Calculated properties

## clean (100) surface of TiN, N atom (in H6NSi2; bonded to 2 Si, and to Ti of the surface) of the adsorbed product of the step SiH3(NSi2H6) → SiH3* + NSi2H6*, coverage 0.86 × 10¹⁴ cm⁻²
PBEsol ΔSCF on r²SCAN+rVV10 geometries results
remark: its lab check passed, but had no case like this; the program warned about the relaxation's electronic state; the product may have lower forms
E$_B$(N 1s) (E$_F$ = 0, calibrated to one experimental line): 397.80 eV
N 1s relative binding energy (substrate line set to zero): 0.37 eV

## amorphous HfO$_2$ surface at a coverage of 6.7 F atoms per nm², N atom (bonded to N and O) of intact adsorbed N2O, coverage 0.84 × 10¹⁴ cm⁻²
HSE06 ΔSCF on r²SCAN+rVV10 geometries results
remark: its lab check passed, but had no case like this; one small patch, and a learned potential made the glass; the surface is metastable, as it has a lower form; less sure, as electrons probably drifted into a level that the hole pulls down
N 1s BE (vs. E$_{vac}$ of the adsorbate-free surface, one-point calibration to experiment): 412.36 eV